Sn2CGe [P63mc]; HSE06 hybrid DFT; elastic constant C33: 187.2 GPa; elastic constant C44: 40.43 GPa; Poisson's ratio (Hill average): 0.263; Vickers hardness (empirical estimate): 6.717 GPa; longitudinal speed of sound in a polycrystal: 4.752 km/s; transverse speed of sound in a polycrystal: 2.695 km/s
Zr2TiCu [P4/mmm], +2% isotropic strain within the (100) plane; DFT (PBEsol); volume: 18.5 Å³ per atom
Zn2SnSiAsP3 [P1]; DFT (PBEsol); volume: 21.1 Å³ per atom
CdHgC4N4Se2S2 [C2]; DFT (PBEsol); mean electronic relative permittivity: 3.546; long-wavelength refractive index (mean over directions): 1.883
SnSi5 [C2/m]; HSE06 hybrid DFT; lowest optical phonon at the zone centre (negative if imaginary): 65.73 cm⁻¹
SiSn [P3m1], -1.2% biaxial strain in the (10-10) plane; HISS; density of states within about 0.2 eV of the Fermi level: 0.085 states/eV per atom
Co4Al4Si3Ge [I4mm]; DFT (PBEsol); longitudinal speed of sound in a polycrystal: 7.020 km/s; transverse speed of sound in a polycrystal: 3.873 km/s; elastic Debye temperature: 543.5 K
WTi3C4 [Pmm2]; r2SCAN meta-GGA; density: 7.277 g/cm³; mean distance to the nearest neighbour: 2.168 Å; lattice constant a: 2.745 Å; lattice constant b: 6.008 Å; lattice constant c: 5.195 Å; mean distance from the Ti site to its 6 nearest neighbours: 2.231 Å